DFT results

tetragonal AlInSrTe4 (P4/nbm), (100)-oriented surface, t_film = 12.4 Å by HSE12 → EA 4.0 eV
monoclinic MgTe4Y2 (C2/m), (010)-oriented surface, t_film = 6.4 Å by LDA → EA 4.1 eV